DFT results

Task: estimate the DFT-PBEsol result for the point defect V_S⁰ (site 1 of 3) in Ce₃FeAlS₇ (P6₃) (24 atoms/cell).
Answer: density of states within about 0.4 eV of the Fermi energy 2.301 states/eV per atom, spin polarisation near the Fermi level 55.78 %, total spin magnetic moment of the cell 8.014 Bohr magnetons and largest local magnetic moment (spin contribution) 2.131 Bohr magnetons

Q: What does DFT-PBEsol give for the point defect Zr_Y in Ca₄Y₃ScTe₈ (R-3m) (1-in-6 replacement)?
A: The density of states within about 0.4 eV of the Fermi energy is 0.446 states/eV per atom.